Calculated properties

[DFT-r2SCAN] alpha-quartz SiO2 [P3221], interstitial Cu, charge +1: q_Bader(Si) for one atom 3.3 Å from the defect center = 3.26 e, q_Bader(O) for one atom 3.4 Å from the defect center = -1.63 e, q_Bader(Si) for one atom 3.4 Å from the defect center = 3.26 e, q_Bader(O) for one atom 3.5 Å from the defect center = -1.63 e